First-principles data

DFT (r2SCAN) predicts that monoclinic indium aluminum antimonide (In4AlSb5) (#8) has a volume of 34.0 Å³ per atom.
PET-MAD-S 1.6 (machine-learned potential) gives trigonal Ti2Au4Cd3 intermetallic (#164) an elastic constant C44 of 23.88 GPa, a Poisson's ratio (Hill average) of 0.402, a longitudinal speed of sound in a polycrystal of 3.337 km/s, a transverse speed of sound in a polycrystal of 1.350 km/s and an elastic Debye temperature of 173.1 K.
DFT (r2SCAN) predicts that K4Te3Se (Pm) has a mean distance from the K site to its 11 nearest neighbours of 3.639 Å.
SevenNet-l3i5 (machine-learned potential) gives Al4AsSb3 (R3m) a bulk modulus of 52 GPa.
DFT (r2SCAN) gives cubic strontium molybdenum selenide (SrMoSe3) (#221) a bulk modulus of 78 GPa.
DFT-PBEsol gives tetragonal Cu5SnPb intermetallic (#123) a volume of 15.8 Å³ per atom.
r²SCAN-L gives tetragonal Zr3Au2In intermetallic (#123) (+2% strain applied along the [001] axis) a volume of 20.6 Å³ per atom.
DFT (LDA) predicts that triclinic C14H12N2Te4 (#2) (under an applied pressure of 2 GPa) has a density of states within about 0.4 eV of the Fermi level of 0.096 states/eV per atom.
MACE-MPA-0 (machine-learned potential) predicts that MoPd3 (R-3m) has an elastic constant C44 of 59.69 GPa, a Poisson's ratio (Hill average) of 0.340, a longitudinal speed of sound in a polycrystal of 4.866 km/s, a transverse speed of sound in a polycrystal of 2.394 km/s and an elastic Debye temperature of 322.0 K.
HSE06+D3 gives hexagonal Cl5 Sb1 (#194) a lattice constant a of 7.567 Å, a lattice constant c of 8.052 Å, a density of 2.487 g/cm³, a mean distance to the nearest neighbour of 2.313 Å, a shortest distance from Sb to its first shell of neighbours of 2.296 Å and a longest distance from Sb to its first shell of neighbours of 2.346 Å. Experiment gives it a = 7.49, c = 8.01 Å (hexagonal).
PBEsol+D3(BJ) gives AsFCl2 (Cm) (at 4 GPa) a mean electron effective mass of 0.65 electron masses.
DFT (r2SCAN) predicts that monoclinic lanthanum nickel oxide (La2Ni2O5) (#15) has a net magnetic moment of 0.22 μB per atom.
HSEsol gives Ag8In3Sn (R3m) (remark: doubtful: the k-mesh, or the interpolation on it, may be too coarse) a density of states within about 0.4 eV of the Fermi level of 0.282 states/eV per atom.
DFT (r2SCAN) predicts that rhombohedral sodium iron bismuth oxide (NaFe2BiO6) (#146) (↑↓↑↓ spin stacking of (0001) planes) has a volume of 10.9 Å³ per atom.
hybrid DFT (HSE06) gives monoclinic strontium tungsten oxide (SrWO4) (#13) (+1.5% strain applied along the [001] axis) a computed smallest direct gap of 4.851 eV.
MACE-MPA-0 (machine-learned potential) gives orthorhombic IrRh2Fe3Pt2 intermetallic (#69) a formation energy of -0.12 eV per atom.
HSE06+D3 predicts that monoclinic C10H8N2S2 (#14) (under an applied pressure of 4.5 GPa) has a computed smallest direct gap of 3.480 eV.
MACE-MPA-0 (machine-learned potential) gives orthorhombic Fe2Mn5 intermetallic (#71) a bulk modulus of 159 GPa.
DFT-PBEsol predicts that tetragonal Ge2 Pb2 S1 Se3 (#139) (under an applied pressure of 4 GPa) has a volume of 23.2 Å³ per atom.
rev-vdW-DF2 gives rhombohedral Ga2 S1 Se1 (#160) a computed smallest direct gap of 1.029 eV.
hybrid DFT (HSE06) predicts that brownmillerite Sr2In2O5 (-1.5% strain applied along the [010] axis) has a computed band gap of 2.34 eV.
DFT-PBEsol gives monoclinic Ca1 O8 P2 Ti1 (#12) (remark: doubtful) a mean electron effective mass of 2.32 electron masses.
hybrid DFT (HSE06) gives KRb3Li4Te4 (P-1) a density of 3.621 g/cm³, a mean distance to the nearest neighbour of 3.106 Å, a lattice constant a of 9.307 Å, a lattice constant b of 9.308 Å and a lattice constant c of 9.840 Å.
LAK gives orthorhombic titanium platinum silicide (TiPtSi2) (#47) (-2% strain applied along the [010] axis) a computed band gap of 0.00 eV.
rSCAN gives MgHg2ZnTe4 (Pmm2) (-2% uniaxial strain along [001]) a computed band gap of 0.84 eV.
GW (G0W0 from r²SCAN) predicts that tetragonal strontium zinc sulfide (Sr3ZnS4) (#123) has a computed smallest direct gap of 2.902 eV.
PBEsol+DMFT predicts that Ir3Co2 (Cmmm) has a largest lasting moment of a d shell in the paramagnet of 0.550 μB, a largest instantaneous moment of a d shell of 1.583 μB and a mass enhancement of the quasiparticles of 1.509.
DFT (r2SCAN) gives Ca3MgGe6 (Pm) a volume of 26.5 Å³ per atom.
hybrid DFT (HSE06) predicts that monoclinic VZnCd2Pb3 intermetallic (#12) (remark: not the ground state; doubtful: it includes the strain energy of another functional's geometry) has a formation energy of 0.21 eV per atom.
DFT (r2SCAN) predicts that cubic palladium phosphide (PdP2) (#205) (at the lattice parameters of NiP2) has a shear modulus (Hill average) of 129.1 GPa, a Young's modulus (Hill average) of 341.3 GPa, an elastic constant C11 of 577.3 GPa, an elastic constant C12 of 191.2 GPa and an elastic constant C44 of 98.06 GPa.
DFT (r2SCAN) gives ZnSbAs (P3m1) (-3% biaxial strain in the (0001) plane) a volume of 20.9 Å³ per atom.
DFT (r2SCAN) predicts that tetragonal Ag1 Gd1 O1 Se1 (#129) (remark: without LO-TO splitting) has a highest zone-center phonon frequency of 480 cm⁻¹.